Calculated properties

Crystal & Method & Remark & Bond dissociation energy D_0 [eV] \\
\hline
the gas-phase dissociation SI → S + I & PBE0-D3(BJ)//ωB97X-D3(BJ) & not checked against measurements & 2.34 \\
the gas-phase dissociation SF3Br → SF2Br + F & PBE0-D3(BJ)//ωB97X-D3(BJ) & not checked against measurements & 3.57 \\
gas-phase dissociation TaCl5(SMe2) → TaCl5 + Me2S & PBE0-D3(BJ)//ωB97X-D3(BJ) & not checked against measurements & 0.98 \\
gas-phase dissociation MoCl5(OMe2) → MoCl4(OMe2) + Cl & B2GP-PLYP-D3(BJ)//ωB97X-D3(BJ) & not checked against measurements & 1.95 \\